compound  method  remark  result
single-layer BiOI/TiS₂ interface  r2SCAN+rVV10  -  work of separation without relaxation 0.231 J/m2; interface distance d 3.463 angstrom; WF of the contact 5.974 eV; change in E_vac after adding the 2D layer -0.187 eV
MoNi₄ deposited on Ga₂AsP (001)  r2SCAN with HSE06 band edges  this method failed its lab check  Schottky barrier Φn 1.17 eV; Schottky barrier Φp 0.63 eV